{"formula": "slab model of the monoclinic HfO2 (-111) surface (P21/c, free-standing, 6 cation layers)", "case": "with 2 H2O taken up on each face per 44 Å² cell", "xc": "LDA on r2SCAN+rVV10 geometries", "remark": "not checked against measurements; sensitive to the arrangement of H", "abs(E_vac(top face) − E_vac(bottom face)) [eV]": 0.00}
{"formula": "unsupported (211) nanosheet comprising 5 cationic layers of antipolar Pbca-Hf0.5Zr0.5O2", "case": "indexed on a 10.0 × 5.2 × 5.1 Å cell, Hf and Zr in alternate planes, with 3 HF taken up on each face per 90 Å² cell", "xc": "LDA on r2SCAN+rVV10 geometries", "remark": "not checked against measurements; sensitive to the arrangement of H", "abs(E_vac(top face) − E_vac(bottom face)) [eV]": 0.66}